DFT results

compound	symmetry	system	theory	first inflection of the O K edge with a whole hole [eV]	first peak of the O K edge with a whole hole [eV]	cross-section at the first peak of the O K edge with a whole hole [Mb]	tallest peak of the O K edge with a whole hole [eV]
spinel magnesium cobaltite	-	element: O, hole: whole	r²SCAN, with a whole hole	530.7	531.1	1.461	531.1
BaS<sub>2</sub>O<sub>6</sub>F<sub>2</sub>	P-3m1	element: O, hole: whole	r²SCAN, with a whole hole	534.7	535.2	1.709	535.2
BeCo<sub>2</sub>O<sub>4</sub>	Fd-3m	element: O, hole: whole	r²SCAN, with a whole hole	531.0	531.4	1.527	531.4
cubic tricobalt tetroxide	-	element: O, hole: whole	r²SCAN, with a whole hole	530.5	531.0	1.593	531.0
KBOF<sub>3</sub>	P-1	element: O, hole: whole	r²SCAN, with a whole hole	532.5	532.9	4.178	532.9
boron oxyfluoride	Pnma	element: O, hole: whole	r²SCAN, with a whole hole	536.0	536.5	1.322	544.5
spinel cobalt rhodite	-	element: O, hole: whole	r²SCAN, with a whole hole	531.0	531.6	1.825	531.6
NH<sub>4</sub>CuSO<sub>3</sub>	R-3	element: O, hole: whole	r²SCAN, with a whole hole	533.6	535.4	1.460	535.4